DFT results

Q: What does DFT-PBEsol give for Al₅AsP₄ (I-4, tetragonal) (-3% biaxial (001) strain at constant perpendicular cell length)?
A: The mean electron mass is 0.31 electron masses.

Q: What does revPBE give for CaCdF4 (P4/mmm) (-0.8% biaxial strain in the (100) plane)?
A: The mean electron mass is 0.53 electron masses.

Q: What does DFT-PBEsol give for AlGa₂In₂P₅ (R3m, rhombohedral) (-3.6% biaxial (0001) strain at constant perpendicular cell length)?
A: The mean electron mass is 0.35 electron masses.

Task: estimate the DFT-PBEsol result for a freestanding sheet of BrGe₂IP₂Sn₂ (-1.5% equibiaxial in-plane strain).
Answer: mean electron mass 0.23 electron masses

Q: What does rSCAN give for Al₂LaLuO₆ (P4/mmm, tetragonal) (under 4.5 GPa pressure)?
A: The mean electron mass is 0.52 electron masses.

Task: estimate the DFT-PBEsol result for F₄MgZn (Cmmm, orthorhombic).
Answer: mean electron mass 0.50 electron masses

Task: estimate the DFT-PBE result for GeHfO₈Si₂ (Pmmm, orthorhombic).
Answer: mean electron mass 0.51 electron masses

Task: estimate the DFT-PBEsol result for MgZn3O4 (Amm2) (+1% uniaxial strain along [100]).
Answer: mean electron mass 0.21 electron masses

Task: estimate the DFT-PBEsol result for In₃N₆Sc₂Y (C2/m, monoclinic) (remark: doubtful).
Answer: mean electron mass 0.62 electron masses

Q: What does WC give for Hf₂O₉Pb₃Zr (Pmm2, orthorhombic)?
A: The mean electron mass is 0.30 electron masses.

Task: estimate the DFT-PBE result for GeSi₃ (P3m1, trigonal).
Answer: mean electron mass 0.28 electron masses

Q: What does vdW-DF-cx give for α-molybdenum(IV) telluride (+3.6% [1-100] uniaxial strain)?
A: The mean electron mass is 0.57 electron masses.

Task: estimate the DFT-PBE result for sodium plumbite (Na₂PbO₂) (C2/c, monoclinic).
Answer: mean electron mass 0.80 electron masses

Task: estimate the DFT-PBEsol result for HfO₁₀Zr₄ (I4/m, tetragonal) (+1.5% biaxial (001) strain at constant perpendicular cell length) (remark: doubtful: the result may have an error that comes from the set-up or the analysis).
Answer: mean electron mass 0.80 electron masses

Q: What does DFT-PBEsol give for a freestanding sheet of Sb₄Se₃Te₃ (+1.5% equibiaxial in-plane strain)?
A: The mean electron mass is 0.10 electron masses.

Q: What does DFT-PBEsol give for AsFMgZn (P3m1, trigonal)?
A: The mean electron mass is 0.22 electron masses.

Task: estimate the DFT-r2SCAN result for Hf₃N₄O₆Zr₃ (Cm, monoclinic) (remark: doubtful).
Answer: mean electron mass 0.96 electron masses

Q: What does DFT-PBE give for AlIn₃N₆Sc₂ (Cm, monoclinic)?
A: The mean electron mass is 0.16 electron masses.

Q: What does DFT (LDA) give for Al₄MgO₈Zn (F-43m, cubic)?
A: The mean electron mass is 0.36 electron masses.

Q: What does PBE+D3(BJ) give for BiC₂Ta (R3m, rhombohedral) (remark: doubtful)?
A: The mean electron mass is 0.52 electron masses.

Q: What does PBEsol+D3(BJ) give for AsGa₂InP₂ (Imm2, orthorhombic)?
A: The mean electron mass is 0.06 electron masses.

Q: What does DFT-PBEsol give for Al₂InN₅Sc₂ (C2/m, monoclinic) ((010)-plane biaxial strain: -0.5%)?
A: The mean electron mass is 0.56 electron masses.

Q: What does DFT-PBE give for O₆Sr₂TiZr (Pmm2, orthorhombic) (remark: doubtful)?
A: The mean electron mass is 0.96 electron masses.

Q: What does revPBE give for α-calcium difluoride ([001]–[110] shear strain: +4.5%)?
A: The mean electron mass is 0.56 electron masses.